[r²SCAN+rVV10] trigonal KNaNbCl6 (space group P-31c): electrons per atom (filled shells, K 3p) = 6.0, band centre from the valence band top (filled shells, K 3p) = -13.50 eV, electrons per atom (filled shells, Nb 4d) = 3.5, electrons per atom (filled shells, Cl 3p) = 5.5, band centre from the valence band top (filled shells, Cl 3p) = -3.79 eV
[r²SCAN+rVV10] monoclinic Rb3YSb2Se6 (space group C2/m): electrons per atom (filled shells, Se 4p) = 4.8, band centre from the valence band top (filled shells, Se 4p) = -2.02 eV
[DFT-r2SCAN] monoclinic Y3NiRh (space group P2_1/m): electrons per atom (filled shells, Y 4d) = 2.0, band centre from the Fermi level (filled shells, Y 4d) = -2.00 eV, electrons per atom (filled shells, Ni 3d) = 8.9, band centre from the Fermi level (filled shells, Ni 3d) = -2.01 eV, electrons per atom (filled shells, Rh 4d) = 8.4, band centre from the Fermi level (filled shells, Rh 4d) = -2.61 eV
[DFT-r2SCAN] tetragonal Mn4Pd15Au (space group P4/mmm): electrons per atom (filled shells, Mn 3d) = 5.4, band centre from the Fermi level (filled shells, Mn 3d) = -2.89 eV, electrons per atom (filled shells, Pd 4d) = 9.4, band centre from the Fermi level (filled shells, Pd 4d) = -2.61 eV, electrons per atom (filled shells, Au 5d) = 9.7, band centre from the Fermi level (filled shells, Au 5d) = -4.13 eV
[DFT-r2SCAN] Hf4GaAlC2 (space group P-6m2): electrons per atom (filled shells, Hf 5d) = 2.9, band centre from the Fermi level (filled shells, Hf 5d) = -2.72 eV, electrons per atom (filled shells, Ga 4s) = 1.2, band centre from the Fermi level (filled shells, Ga 4s) = -5.89 eV, electrons per atom (filled shells, Ga 4p) = 2.2, band centre from the Fermi level (filled shells, Ga 4p) = -2.19 eV
[DFT-r2SCAN] monoclinic RhPtSb4 (space group P2_1/c): electrons per atom (filled shells, Rh 4d) = 8.5, band centre from the Fermi level (filled shells, Rh 4d) = -2.39 eV, electrons per atom (filled shells, Pt 5d) = 9.0, band centre from the Fermi level (filled shells, Pt 5d) = -3.58 eV, electrons per atom (filled shells, Sb 5s) = 1.7, band centre from the Fermi level (filled shells, Sb 5s) = -9.09 eV
[DFT-r2SCAN] Ca2NiIrSn2 (space group Ibam): electrons per atom (filled shells, Sn 5p) = 3.4, band centre from the Fermi level (filled shells, Sn 5p) = -2.81 eV
[DFT-r2SCAN] orthorhombic Au3ZnAl (space group Cmcm): electrons per atom (filled shells, Au 5d) = 9.7, band centre from the Fermi level (filled shells, Au 5d) = -5.33 eV, electrons per atom (filled shells, Zn 3d) = 10, band centre from the Fermi level (filled shells, Zn 3d) = -8.15 eV, electrons per atom (filled shells, Al 3p) = 2.8, band centre from the Fermi level (filled shells, Al 3p) = -4.68 eV
[DFT-r2SCAN] Ca2NiSn2 (space group Pmmn): electrons per atom (filled shells, Ni 3d) = 9.0, band centre from the Fermi level (filled shells, Ni 3d) = -1.57 eV, electrons per atom (filled shells, Sn 5s) = 1.6, band centre from the Fermi level (filled shells, Sn 5s) = -7.30 eV, electrons per atom (filled shells, Sn 5p) = 3.6, band centre from the Fermi level (filled shells, Sn 5p) = -2.14 eV
[DFT-r2SCAN] monoclinic TlBi2PuO8 (space group C2/m): electrons per atom (filled shells, O 2p) = 4.7, band centre from the valence band top (filled shells, O 2p) = -3.13 eV
[DFT-r2SCAN] monoclinic TlUO2(HSeO3)(SeO3) (space group P2_1/c): electrons per atom (filled shells, O 2p) = 4.7, band centre from the valence band top (filled shells, O 2p) = -2.55 eV
[DFT-r2SCAN] tetragonal La2CrRh3As4 (space group P-4m2): electrons per atom (filled shells, Rh 4d) = 8.3, band centre from the Fermi level (filled shells, Rh 4d) = -2.87 eV, electrons per atom (filled shells, As 4s) = 1.5, band centre from the Fermi level (filled shells, As 4s) = -11.76 eV, electrons per atom (filled shells, As 4p) = 3.5, band centre from the Fermi level (filled shells, As 4p) = -4.03 eV
[r²SCAN+U] monoclinic SrLaMnTiO6 (space group P2/c): electrons per atom (filled shells, La 5d) = 1.1, band centre from the Fermi level (filled shells, La 5d) = -4.60 eV, electrons per atom (filled shells, La 4f) = 0.2, band centre from the Fermi level (filled shells, La 4f) = -3.66 eV, electrons per atom (filled shells, Mn 3d) = 4.9, band centre from the Fermi level (filled shells, Mn 3d) = -4.44 eV
[r²SCAN+rVV10] monoclinic Tl3Sn2TaS6 (space group C2/m): electrons per atom (filled shells, Tl 6s) = 1.9, band centre from the valence band top (filled shells, Tl 6s) = -5.41 eV, electrons per atom (filled shells, Tl 6p) = 1.0, electrons per atom (filled shells, Sn 5s) = 1.8, band centre from the valence band top (filled shells, Sn 5s) = -5.91 eV, electrons per atom (filled shells, Sn 5p) = 1.6
[DFT-r2SCAN] hexagonal BaNb4O11 (space group P6_322): electrons per atom (filled shells, Ba 5p) = 5.9, band centre from the valence band top (filled shells, Ba 5p) = -9.42 eV, electrons per atom (filled shells, Nb 4d) = 2.5, band centre from the valence band top (filled shells, Nb 4d) = -3.51 eV, electrons per atom (filled shells, O 2p) = 4.9, band centre from the valence band top (filled shells, O 2p) = -2.14 eV
[DFT-r2SCAN] triclinic La8RuAg2N (space group P-1): electrons per atom (filled shells, La 5d) = 2.1, band centre from the Fermi level (filled shells, La 5d) = -1.34 eV, electrons per atom (filled shells, La 4f) = 0.1, band centre from the Fermi level (filled shells, La 4f) = -1.51 eV, electrons per atom (filled shells, Ru 4d) = 7.3, band centre from the Fermi level (filled shells, Ru 4d) = -2.12 eV